DFT results

Cu₃Co₃Te₈ (R3̄m) by DFT (r2SCAN) → N(EF) including spin-orbit coupling 0.40 per eV per atom
Sr₂PtAuAl₄ (Amm2) by DFT (r2SCAN) → N(EF) including spin-orbit coupling 0.42 per eV per atom
Cr2NiPt6 (Fmmm) by DFT (r2SCAN) → N(EF) including spin-orbit coupling 0.70 per eV per atom, atomization energy per atom with SOC 5.01 eV per atom
Zr3NiIr2GaAl2 (Amm2) by DFT (r2SCAN) → N(EF) including spin-orbit coupling 0.41 per eV per atom
TiPd₂CuAu (P2₁/m) by DFT (r2SCAN) → N(EF) including spin-orbit coupling 0.59 per eV per atom
RhIrGa₄ (I4₁/amd) by DFT (r2SCAN) → N(EF) including spin-orbit coupling 0.45 per eV per atom
IrAu2Zn6 (C2/m) by DFT (r2SCAN) → N(EF) including spin-orbit coupling 0.25 per eV per atom
Ti₅ZnBi₂ (I4/mcm) by DFT (r2SCAN) → N(EF) including spin-orbit coupling 0.64 per eV per atom